First-principles data

According to PBE0-D3(BJ)/SMD//B3LYP-D4, the aqueous reaction Si(NHSiH3)2(OH)-NHSiH3 + HF2⁻ (Si–N scission, SiN_x cluster model) (3 additional explicit H₂O, etchant at 1 mol L⁻¹, associative reaction path) (remark: this method missed its lab check) has a G(product complex) − G(separated reactants) at 25 °C of -24.9 kJ/mol.

According to ωB97M-V/C-PCM//B3LYP-D4, aqueous Si–N hydrolysis of the Si(NH2)3-NH2 cluster model of SiN_x with water as the attacking species (microsolvated by 3 additional waters, in pure water, associative channel) (remark: this method missed its lab check; the change with temperature is unreliable; ωB97M-V's Si-N barriers are far below those from measured etch rates) has a log10 k (Eyring, per bond, k in s⁻¹, 80 °C, pure water) of 0.0 and a log10 k (Eyring, per bond, k in s⁻¹, 160 °C, pure water) of 0.9.

At the HSE06 ΔSCF on r2SCAN geometries level, Si-site Sb in sinoite (disilicon dinitride oxide) (charge -1, atom: O with 1 Si at 1.63 Å and 1 Sb at 2.07 Å, 2.1 Å from the defect) (remark: such values missed their lab check) shows an O 1s core-electron binding energy shift (ΔCEBE) relative to the pristine lattice of -2.81 eV.

According to r2SCAN + transition-state theory with r2SCAN vibrations, Pd vacancy in PdSi (Pnma) (remark: this method missed its lab check on diffusion in compounds; a lower path may exist) has a log10 D_d ∥ a (defect diffusivity in cm²/s, T = 300 °C) of -20.7.

According to HSE06-D3(BJ) on r2SCAN+rVV10 geometries, a 5-layer stack of MoSe2 in AbA BcB AbA BcB AbA stacking (sites lettered from the bottom, anions in capitals) (remark: not checked against measurements) has a dipole potential step (upper vacuum relative to lower vacuum) of 0.0 mV and a 2D polarization P_z (+z upward, normal to the layers) of 0.000 pC/m.

At the r2SCAN with semicore states level, an O atom (bonded to 3 In and 1 Zn at 2.02 to 2.25 Å) in a-InGaZnO (In:Ga:Zn = 4:2:3) (sample 4, generated by quenching, no defect introduced) (remark: such values missed their lab check; a learned potential made the glass) shows a ¹⁷O C_Q of 1.64 MHz.

According to r2SCAN ΔSCF on r2SCAN+rVV10 geometries, a C atom (in C6H16NSi; bonded to H, N and 2 C; one of 2 alike) of reacted SiH3(NiPr2) (split into C6H16NSi (on O) and H (on Si)) on dehydrated amorphous SiO2 surface exposing strained silicon atoms and bearing 1.4 free OH groups per square nanometer (coverage 0.69 × 10¹⁴ cm⁻²) (remark: not checked against measurements; one small patch, and a learned potential made the glass; the surface is metastable, as it has a lower form; other products may be lower) has a core-level C 1s binding-energy shift (relative to C bonded to H, N and 2 C in gaseous SiH3(NiPr2)) of -0.12 eV, an initial-state part of the C 1s shift (relative to C bonded to H, N and 2 C in gaseous SiH3(NiPr2)) of 0.46 eV and a final-state (screening) part of the C 1s shift (relative to C bonded to H, N and 2 C in gaseous SiH3(NiPr2)) of -0.58 eV.

At the rev-vdW-DF2 level, RuH2(PF3)2/Ru(0001) (remark: this method missed its lab check; a ligand is bound by another atom than usual) shows a formation energy relative to Ru(s), HF(g), PH3(g) and H2(g) of -5.53 eV.

According to r2SCAN-D4//ωB97X-D3(BJ), dissociative electron attachment to gas-phase Ir(O)H yielding O⁻ and IrH (remark: not checked against measurements) has a thermochemical threshold at 0 K of 3.65 eV.

According to rev-vdW-DF2, adsorbed CNH2 on Si-terminated Mo5Si3(110) has a net Bader charge of the adsorbate of -0.42 e, a ΔWF on adsorption, 1.01 nm² per adsorbate of -0.75 eV and a highest harmonic vibrational frequency of the adsorbate of 3468 cm^-1.

At the transition-state theory on optB88-vdW//r2SCAN+rVV10 (no better than guessing on published processes) level, the initial uptake of tetrakis(dimethylamido)hafnium after the inhibitor aniline (100 Pa; a full layer wherever it stays) on bare W(110) versus amorphous Si3N4 with 4.3 F and 4.3 NH per nm² (precursor pressure at the surface 10 Pa) (remark: r2SCAN+rVV10 missed its lab check on sticking probabilities; first steps on ideal surfaces, not a film's selectivity; one patch of a glass that a learned potential made; the limits are for a further step that takes 1 s or no time; the slab has a lower form; this approach missed its lab check on selectivity; uptake on W(110) is rough) shows a lower limit of log10 of the uptake rate on W(110) over that on fluorinated Si3N4 (250 °C) of -5.3, a lower limit of log10 of the uptake rate on W(110) over that on fluorinated Si3N4 (350 °C) of -5.1, a upper limit of log10 of the uptake rate on W(110) over that on fluorinated Si3N4 (250 °C) of -3.5 and a upper limit of log10 of the uptake rate on W(110) over that on fluorinated Si3N4 (350 °C) of -3.0.

At the transition-state theory on rev-vdW-DF2//r2SCAN+rVV10 level, the reaction Hf(NMe2)4 → Hf(NMe2)3* + NMe2* (Hf(NMe2)4 = tetrakis(dimethylamido)hafnium) at a full inhibitor layer of (dimethylamino)trimethylsilane (bound by SiMe3(NMe2) + H* → SiC3H9* + C2H7N; 2.7 per nm²), less one molecule per cell, on amorphous MoO3 with 4.1 OH per nm² (a model of molybdenum's native oxide) (1.46 nm² cell, gas at 10 Pa) (remark: not checked against measurements; from a constrained structure, not a true saddle; one patch of a glass that a learned potential made; the product can fall back, so it assumes a further step that takes 1 s; with estimated vibrations) shows a log10 of the site-normalized net reaction rate in s⁻¹ at 150 °C, with competing channels neglected of -8.3, a log10 of the site-normalized net reaction rate in s⁻¹ at 250 °C, with competing channels neglected of -9.8 and a log10 of the site-normalized net reaction rate in s⁻¹ at 350 °C, with competing channels neglected of -10.8.

At the optB88-vdW//rev-vdW-DF2 level, a SiH adlayer on the Si-terminated PtSi(011) surface (axes b < a < c) (periodic surface cell of 1.58 square nanometres) (remark: not checked against measurements) shows an adlayer formation energy per adsorbate at 0.6/nm², with gaseous SiH4 and H2 as reference states of -0.19 eV, an adlayer formation energy per adsorbate at 2.5/nm², with gaseous SiH4 and H2 as reference states of -0.37 eV, an adlayer formation energy per adsorbate at 5.1/nm², with gaseous SiH4 and H2 as reference states of -0.36 eV, an adlayer formation energy per adsorbate at 7.6/nm², with gaseous SiH4 and H2 as reference states of -0.37 eV, an adlayer formation energy per adsorbate at 10.1/nm², with gaseous SiH4 and H2 as reference states of -0.38 eV and an adlayer formation energy per adsorbate at 11.4/nm², with gaseous SiH4 and H2 as reference states of -0.29 eV.

According to ωB97M-V//ωB97X-D3(BJ), the gas-phase dissociative ionization e⁻ + ZrPhCl3 → ZrCl3 + Ph⁺ + 2 e⁻ (remark: not checked against measurements) has a thermochemical threshold at 0 K of 11.49 eV.

According to r2SCAN molecular dynamics, the silicon recoil atom in silicon nitride (β-Si3N4 structure, PKA coordinated by 4 N, 182-atom supercell, 0 K, recoil direction [-0.23 -0.31 0.54 1], 41° from the direction to a bonded neighbor, impact parameter 0.8 Å with the N atom 3.8 Å ahead) (remark: not checked against measurements; from the kinematics of one head-on collision with a free atom) has a threshold Xe ion energy for any lasting displacement damage of 92.7 eV and a minimum incident electron energy to transfer the threshold displacement energy (any surviving defect) of 471 keV.

At the DFT (PBEsol) level, wurtzite AlN with 41.7% Sc on the cation sublattice ((0001) epitaxial film, biaxial strain of +2%, alloy modelled by one Al28Sc20N48 SQS, spatially uniform P reversal passing through hexagonal BN-like layers) (remark: not checked against measurements) shows a polarisation switching barrier of 31.6 meV per formula unit and an energy of the switched state relative to the initial state, with the dopant sites unchanged of -1.5 meV per formula unit.

At the rev-vdW-DF2 level, the cyclo[C(CH2CH3)(O)CHCCHCH] surface species on rhodium (211) shows a minimum adsorbate–surface O–Rh distance of 2.04 Å, a minimum adsorbate–surface C–Rh distance of 2.03 Å, a longest intra-adsorbate C-C bond length of 1.55 Å and a C-O bond length of the adsorbed species of 1.45 Å.

According to r2SCAN+rVV10//rev-vdW-DF2, the reaction CH3CH(CH)NC(CH3)NCH(CH2)CH3* + O* → CH3CH(CH)NC(CH3)NCH(CH)CH3* + OH* on Co(0001) (remark: the same calculation in rev-vdW-DF2 missed its lab check; its magnetic state may differ from rev-vdW-DF2's; the barrier may be far too high, as the path may not begin at the reactant's lowest pose) has an activation energy E_a (reference: reactants adsorbed separately) of 0.88 eV.

At the ωB97M(2)//PBE0-D3(BJ) level, the gas-phase reaction WCl5 → WCl4 + Cl (remark: spin-orbit coupling is treated only roughly) shows a bond dissociation energy at 298 K (as an enthalpy) of 270.4 kJ/mol.

At the HSE06 hybrid DFT level, Pd on Ga's site in wurtzite GaN (P63mc) (with the pure elements as reservoirs) (remark: a hybrid suits this metal reservoir poorly; not checked against measurements) shows a formation energy (charge -2, Fermi level at VBM) of 10.24 eV.

At the RPBE on rescaled r2SCAN geometries level, a free-standing 0.63 nm thick (110) film of RuAl (Pm-3m) (3 atomic layers, with 7.9 N atoms/nm² adsorbed in an ordered layer on the top face) (remark: not checked against measurements) shows an adsorption energy per N atom relative to ½ N2 (negative = bound, no ZPE) of 0.19 eV.

According to HSE06 hybrid DFT, Si-site Mo in 4H-silicon carbide (Si_k site, net magnetic moment 0 μB when the charge is +2 and 1 μB when it is +1) (remark: such values missed their lab check) has a relaxation energy in charge state +2, from the equilibrium geometry of charge state +1 of 0.33 eV, a Huang–Rhys S of the final charge state +2 after a vertical transition at the geometry of charge state +1 of 4.0, an effective mode energy in charge state +2, one-dimensional +2/+1 configuration coordinate of 75 meV, a relaxation energy in charge state +1, from the equilibrium geometry of charge state +2 of 0.33 eV, a Huang–Rhys S of the final charge state +1 after a vertical transition at the geometry of charge state +2 of 4.0 and an effective mode energy in charge state +1, one-dimensional +2/+1 configuration coordinate of 75 meV.

At the r2SCAN+rVV10 level, wurtzite-phase ZnO in which selenium occupies 4.17% of the anion positions (unstrained single-domain Zn48O46Se2 supercell) (remark: this method missed its lab check) shows a d33 of 12.0 pm/V, a d31 of -6.0 pm/V, a d15 of -14.1 pm/V and a d33,f piezo coefficient of a clamped thin film (c-axis direction) of 5.90 pm/V.

At the LDA on r2SCAN+rVV10 geometries level, an unsupported (011) nanosheet comprising 8 cationic layers of orthorhombic Pca21-ZrO2 (bulk P along [001], H2O surface density of 5 per 38 Å² on each of the two faces) (remark: not checked against measurements; includes the effect of the field from its faces' net charge) shows a surface excess energy per unit area relative to the parent crystal and gaseous H2O at 0 K, averaged over both sides of -1.312 J m-2 and an E_rel w.r.t. monoclinic P21/c bulk and H2O(g) at 0 K of -347.2 meV per cation.

According to r2SCAN+rVV10, H2 adsorbed on amorphous HfO2 with 6.7 OH per nm², carrying the product of O-H* + RuO4 → O-RuO3(OH)* (1.19 nm² periodic slab model) (remark: one patch of a glass that a learned potential made) has a shortest distance from the molecule's H to the surface's Hf of 3.52 Å and a net charge of the adsorbed molecule by Bader charge analysis of -0.01 e.

At the detailed balance with unit sticking on r2SCAN+rVV10//rev-vdW-DF2 level, Mo(PF3)6/Mo(110) (remark: the same calculation in rev-vdW-DF2 missed its lab check on binding energies) shows a log10(k_des/s⁻¹) at 200 °C of 12.0, a log10(k_des/s⁻¹) at 300 °C of 13.0 and a log10(k_des/s⁻¹) at 400 °C of 13.7.

According to LAK, nickel diantimonide (Pnnm) (r2SCAN-optimized geometry with lattice parameters c < a < b) has a specific Sharvin conductance, (111) plane of 0.491 ×10¹⁵ S/m².

According to transition-state theory on rev-vdW-DF2//r2SCAN+rVV10, the reaction AlMe2(OiPr) → AlMe(OiPr)* + Me* (AlMe2(OiPr) = isopropoxodimethylaluminium) at a full inhibitor layer of acetic acid (bound by AcOH → C2H3O2* + ½ H2; 6.7 per nm²) on bare Cu(111) surface (lateral cell area 1.48 nm², under 10 Pa of gas) (remark: not checked against measurements; a higher saddle may lie on the way; an unconfirmed saddle; the inhibitors move aside, over an unknown barrier; with estimated vibrations) has a log10(k/s⁻¹) from the adsorbed state at 250 °C of 1.6.

At the r2SCAN ΔSCF on r2SCAN+rVV10 geometries level, a C atom (in C2H6N; bonded to 3 H and N) of the adsorbed product of the step SiMe3(NMe2) → SiMe3* + NMe2* on pristine (0001) facet of hexagonal-phase La2O3 (coverage 0.83 × 10¹⁴ cm⁻²) (remark: not checked against measurements; the product may have lower forms) shows an initial-state C 1s binding-energy shift vs. C bound to 3 H and N in gas-phase (dimethylamino)trimethylsilane (DMATMS) of -0.13 eV.

At the r2SCAN+rVV10 level, the reaction SiH3* + H* → SiH2* + H2(g) (elimination from an adsorbed fragment; the group's H leaves with the other site's H) at neighbouring atoms of two dimers in one row (Ge-SiH3 and Ge-H) on otherwise H-covered Ge(001)-2×1 (2.56 nm² cell) shows a change in activation barrier due to zero-point energy of -0.07 eV.

According to r2SCAN on HSE06 geometries, interstitial H in hafnium silicate (I41/amd) (charge 0, spin 1/2, about C2 symmetry, nucleus: Si with 4 O at 1.63 to 1.64 Å, 1.91 Å from the atom with the most spin, mean of 2 alike) (remark: this charge is never the stable one; the isotropic part lacks core polarization) has a ²⁹Si Fermi contact term of 25.5 MHz and a ²⁹Si anisotropic hyperfine parameter b (with A∥ = a + 2b) of -1.47 MHz.

According to r2SCAN+rVV10, polar orthorhombic HfO2 (space group 29) with cation-site Dy at 6.25% and compensating O vacancies on 1.56% of the O sublattice (fully relaxed at zero stress, one Hf30Dy2O63 special quasirandom structure, uniform switching path that exchanges the polar and spacer layers) (remark: this method missed its lab check; another path to the same state is lower; real films switch at far lower fields) has a theoretical intrinsic coercivity from the steepest slope of the polarization-reversal path, forward of 17.2 MV/cm and a homogeneous-switching coercive field from the path's steepest slope, backward of 14.8 MV/cm.